Calculations on the aqueous conversion of [HfCl(OH)(H2O)6]²⁺ (dodecahedral, singlet) to [HfCl(OH)(H2O)5]²⁺ (pentagonal bipyramidal, singlet) (water gained or lost referenced to the liquid) with PBE0-D3(BJ)/SMD//B3LYP-D4 with no outer waters (remark: not checked against measurements) yield a standard Gibbs energy change at 25 °C of -9.9 kJ/mol. Calculations on a surface Al atom (bonded to 3 O, and to O of the adsorbate; 0.3 Å above the adsorbate-free surface's top heavy atom; one of 2 alike) beside intact adsorbed CoCp(CO)2 on clean α-Al2O3(0001) slab (at a coverage of 0.73/nm²) with PBEsol ΔSCF on r2SCAN+rVV10 geometries (remark: its lab check passed, but had no case like this; its calibration, in a metal, may not carry over) yield a core-level Al 2p3/2 binding energy (from the vacuum level of the adsorbate-free surface, calibrated to one measured line) of 78.63 eV. Calculations on gaseous TiCl3(OSiH3) with PBE0-D3(BJ) yield a dipole moment of 2.43 D, a HOMO energy of -9.26 eV, a computed HOMO-LUMO gap of 6.13 eV, a zero-point energy of 88.6 kJ/mol, a standard entropy at 298 K of 416 J/(mol K) and a harmonic wavenumber of the strongest infrared band of 937 cm-1. With rev-vdW-DF2, we obtain for the surface reaction Al(N(CH3)2)2(Me-amd)(ads) → Al(N(CH3)2)(Me-amd)(ads) + N(CH3)2(ads) on Al/Ni-terminated NiAl(110) (Me-amd: N,N'-dimethylacetamidinate) (remark: this method puts whole depositions too far uphill) a reaction energy (each species adsorbed separately) of -0.06 eV. With PBEsol on rescaled r2SCAN geometries, we obtain for H in an interstitial position in Mo3Al (space group #223) (alternative low-energy site, H coordinated by 4 Mo, 1.75 Å from the nearest ideal Mo position) (remark: not checked against measurements) a relative energy (above r2SCAN's most stable site, which has H next to 3 Mo and 1 Al; without zero-point energy) of 0.07 eV. Calculations on a defect pair of Mg replacing Hf and H in an interstitial position in m-HfO2 (charge 0, spin 1/2, about C1 symmetry, nucleus: Mg with 6 O at 2.04 to 2.31 Å and 1 H at 2.09 Å, part of the defect, 2.56 Å from the atom with the most spin) with DD-PBE0 on HSE06 geometries (remark: this charge is never the stable one) yield a quadrupole coupling eQVzz/h of ²⁵Mg of -4.75 MHz and a net spin on the atom (in its Voronoi cell) of 0.002 electrons. Calculations on the K + La system (two neutral atoms in free space) (most stable electronic state found, E = 0 for the dissociated atoms) with scalar-relativistic CCSD(T) (remark: not checked against measurements; less sure, as one determinant describes the pair poorly) yield an interaction energy (0.4 Å apart) of 3343.4 eV. With r2SCAN-D4/SMD//B3LYP-D4 with no outer waters, we obtain for [In(H2O)6]³⁺ + HO2⁻ ⇌ [In(HO2)(H2O)5]²⁺ + H2O in water (ligand, in any protonation state: peroxide) (remark: the same calculation in ωB97M-V/SMD missed its lab check; the method's mean absolute error on like measurements is 8.8 log units) a log10 of the binding constant at 25 °C of 19.0. Calculations on a (110)-oriented C surface (space group #227) (18.9 Å thick slab, stepped cut, 2.52 × 7.12 Å surface cell, topmost C atom) with DFT-r2SCAN yield a Bader charge of 0.00 e, a shortest C-C distance of 1.441 Å and an atomic magnetic moment of 0.00 μB. With transition-state theory with Eckart tunneling on r2SCAN-D4//ωB97X-D3(BJ), we obtain for the gas-phase insertion Pt(MeCp)(CH3)3 + SiCl2 → Pt(SiCl2CH3)(MeCp)(CH3)2 (remark: the same calculation in ωB97M-V missed its lab check on rates; may be far slower at low pressure) a log10 of the rate constant in cm³ molecule⁻¹ s⁻¹ (100 °C, high-pressure limit) of -25.9, a log10 of the rate constant in cm³ molecule⁻¹ s⁻¹ (200 °C, high-pressure limit) of -23.8, a log10 of the rate constant in cm³ molecule⁻¹ s⁻¹ (300 °C, high-pressure limit) of -22.4 and a log10 of the rate constant in cm³ molecule⁻¹ s⁻¹ (400 °C, high-pressure limit) of -21.4. Calculations on Sb-doped polar orthorhombic ZrO2 (Pca2₁) with Sb on 6.25% of cation sites and charge-compensating vacancies on 1.56% of O sites (unstressed, one Zr30Sb2O63 special quasi-random structure, single-domain, long axis labelled 1, positive 3 along the polarization relative to the fluorite parent phase) with DFT-HSE06 (remark: not checked against measurements) yield an elastic constant C44 of 85 GPa, an elastic constant C55 of 76 GPa and an elastic constant C66 of 108 GPa. With r2SCAN with HSE06 band edges, we obtain for Ir on Ge's site in zinc-blende GeSi (space group F-43m) (remark: spin-orbit coupling matters here, and is left out; less sure for a partly filled d or f shell) a transition level above valence band (+1/0) of 0.35 eV and a transition level below conduction band (+1/0) of 0.74 eV. With r2SCAN+rVV10, we obtain for clean InP(110) with adsorbed HBr (coverage 0.68 per nm², reacted: split into Br (on In) and H (on P), 1 Br-H bond opened) (remark: this method missed its lab check; other products may be lower) a reactive adsorption energy from the gas (negative if exothermic) of -1.60 eV. With DFT-r2SCAN, we obtain for an O atom (bonded to 2 In and 2 Zn; 2.95 Å from the defect) at an O vacancy holding one H (charge +1; as H on metal; the missing O was bonded to 2 In and 1 Zn; nearest metals Zn at 1.9 Å, In at 1.9 Å, In at 2.1 Å, Zn at 3.4 Å and Zn at 3.5 Å) in In-Zn-O in the amorphous phase (In:Zn at. ratio 1:1) (remark: such values missed their lab check; a learned potential made the glass) a quadrupole coupling C_Q of ¹⁷O of 1.50 MHz and a field-gradient asymmetry η of 0.51. With harmonic transition-state theory on r2SCAN+rVV10//rev-vdW-DF2, we obtain for splitting of CHCCHC* into co-products CCHC* and CH* on the (111) face of iridium (remark: the same calculation in rev-vdW-DF2 missed its lab check on barriers; a much lower path may exist) a log10 of the forward rate constant in s⁻¹ (200 °C) of -0.9, a log10 of the forward rate constant in s⁻¹ (300 °C) of 1.5, a log10 of the forward rate constant in s⁻¹ (400 °C) of 3.2 and a log10 of the backward rate constant in s⁻¹ (300 °C, per site at unit coverages) of 0.4. With RPBE//rev-vdW-DF2, we obtain for the reaction RhCp(CO)2* → Rh(CO)2* + (Cp)* on Rh(111) precovered with 1.9 (Cp) per nm² (cell cross-section 1.57 nm^2) (remark: DFT didn't follow the whole path) an activation barrier from the adsorbed reactant of 1.87 eV and an energy of the transition state relative to the gas-phase reactant of 0.93 eV.